First-principles data

The neutral point defect V_Ti (site 3 of 3) in AlInTi6C2 in P4/mmm (30-atom cell, from the pure elements) was studied in SevenNet-0 (machine-learned potential), where its formation energy equals 3.0 eV. A neutral P-on-As antisite (site 1 of 2) in Al3PAs2 in P3m1 (54-atom cell, from the pure elements) was studied in PET-OMat-S (machine-learned potential), where its formation energy equals -0.3 eV. Within PBEsol, the neutral point defect V_Te in CsTeSeO6 in Imma (36-atom cell, from the pure elements) (remark: doubtful: it includes the strain energy of another functional's geometry) is found to have a formation energy of 7.6 eV. Within r²SCAN+rVV10+SOC, a neutral Ba vacancy (site 2 of 3) in Ba2TaSnO6 in P4/mmm (40-atom cell, from the pure elements) (remark: doubtful: it includes the strain energy of another functional's geometry) is found to have a formation energy of 2.6 eV.